[TPSS] SnCdZr4C2 [P-6m2, hexagonal] (remark: doubtful: it includes the strain energy of another functional's geometry): enthalpy of formation = -0.78 eV per atom
[r²SCAN] FeRu [Pm-3m, cubic] (remark: doubtful): enthalpy of formation = 0.08 eV per atom
[PBE+U] Mn2CdO5 [Cmcm, orthorhombic]: enthalpy of formation = -1.60 eV per atom
[LAK] ZrNbN2 [P-6m2, hexagonal]: enthalpy of formation = -1.42 eV per atom
[r²SCAN] InS, sheet: enthalpy of formation = -0.72 eV per atom
[r²SCAN] Ge7C [Amm2, orthorhombic]: enthalpy of formation = 0.33 eV per atom
[PBEsol] ZnBeS2 [P-6m2, hexagonal]: enthalpy of formation = -0.64 eV per atom
[PBE] Bi2K3 [C2/c, monoclinic]: enthalpy of formation = -0.36 eV per atom
[r²SCAN] ReTaTe4 [P-6m2, hexagonal] (remark: doubtful: it includes the strain energy of another functional's geometry): enthalpy of formation = -0.13 eV per atom
[LDA] AlGaInN3 [Cm, monoclinic], Cm-type order, 57% pairs of dissimilar atoms (remark: doubtful: it includes the strain energy of another functional's geometry): enthalpy of formation = -0.89 eV per atom
[r²SCAN+D3(BJ)] Ga2NP [P-6m2, hexagonal]: enthalpy of formation = 0.36 eV per atom
[PBEsol] NbSi3C2Ge2 [P3m1, trigonal] (remark: doubtful: it includes the strain energy of another functional's geometry): enthalpy of formation = 0.11 eV per atom
[LDA] cadmium sulfate (CdSO4) [Cmcm, orthorhombic] (remark: doubtful: it includes the strain energy of another functional's geometry): enthalpy of formation = -1.67 eV per atom; vs experiment: CdSO4 (Pmn21): formation enthalpy -222.22 kcal/mol (291 K)
[SevenNet-0 (machine-learned potential)] Sn8CoY2 [P4/mmm, tetragonal]: enthalpy of formation = -0.37 eV per atom
[PBE] Nb2Al [P63/mmc, hexagonal] (remark: doubtful: it includes the strain energy of another functional's geometry): enthalpy of formation = -0.19 eV per atom
[LDA] IrRu3 [Pmm2, orthorhombic]: enthalpy of formation = -0.04 eV per atom
[PBE] Al6N5Sb [Cm]: enthalpy of formation = -1.01 eV per atom
[PBE] Ca2FeNbO6 [P4/mmm] (remark: doubtful): enthalpy of formation = -2.64 eV per atom
[PBE+U] Ga8Au3Gd3 [Immm, orthorhombic]: enthalpy of formation = -0.54 eV per atom
[PET-OMat-S (machine-learned potential)] NiPb2N2 [I4/mmm, tetragonal] (remark: doubtful: it includes the strain energy of another functional's geometry): enthalpy of formation = 0.58 eV per atom
[MS2] cupric oxide (CuO) [Fm-3m, cubic] (remark: doubtful: it includes the strain energy of another functional's geometry): enthalpy of formation = -0.35 eV per atom; vs experiment: CuO (monoclinic, C2/c): formation enthalpy -0.8152 eV/atom
[PBE] W2AlCuO8 [P2, monoclinic]: enthalpy of formation = -2.11 eV per atom
[PBEsol] Pb4CdS5 [P-6m2, hexagonal]: enthalpy of formation = -0.42 eV per atom
[PBE] CsAlSiO4 [P63]: enthalpy of formation = -2.78 eV per atom
[PBEsol] W2NbGe3Si3 [I4mm, tetragonal]: enthalpy of formation = -0.30 eV per atom
[PBE] NiCo2Ru6Nb3 [Pmm2, orthorhombic]: enthalpy of formation = -0.17 eV per atom
[PBEsol+D3(BJ)] In3PAs2 [Imm2, orthorhombic]: enthalpy of formation = -0.15 eV per atom
[PET-OMat-S (machine-learned potential)] Sn3Ge3SeS2Te3 [Cm, monoclinic] (remark: doubtful: it includes the strain energy of another functional's geometry): enthalpy of formation = -0.24 eV per atom
[LDA] TiTaPb2O6 [Fm-3m, cubic] (remark: doubtful: it includes the strain energy of another functional's geometry): enthalpy of formation = -2.63 eV per atom
[r²SCAN] La4Pt3O10 [I4/mmm] (remark: doubtful: it includes the strain energy of another functional's geometry): enthalpy of formation = -2.14 eV per atom
[r²SCAN] AlGa2In2P5 [C2, monoclinic], chemically ordered, C2: enthalpy of formation = -0.48 eV per atom
[AM05] Zr2HfNb2N5 [R3m] (remark: doubtful: it includes the strain energy of another functional's geometry): enthalpy of formation = -1.56 eV per atom